* 8H perovskite NaBa₄Ru₃O₁₂: r²SCAN hole effective mass in the ab plane 13 m_0
* AgMgBr₄ (space group P1̄): r²SCAN+rVV10 hole mass 10° off the c-axis 2.3 m_0, m*h (8° off [11̄0]) 4.6 m_0, hole effective mass at 31° from the a* axis 9.8 m_0
* C₄H₆N₄O (space group P2₁/c): r²SCAN+rVV10 hole eff. mass (3° from a) 4.9 m_0, b-axis hole mass mh,b 11 m_0, m* of holes at 3° from the normal to (001) 17 m_0
* La2ScGaO6 (space group P21/c): r²SCAN hole mass 13° off the c-axis 1.1 m_0, b-axis hole mass mh,b 1.8 m_0, hole effective mass at 13° from the a* axis 2.5 m_0